| Compound | Symmetry | Method | Result |
|---|---|---|---|
| Ba2Ag2WTe5 | P-1 | r²SCAN | volume 33.6 Å³/atom |
| TiCuLa₂O₆ | P2₁/m | HSE | formation energy -2.94 eV/atom |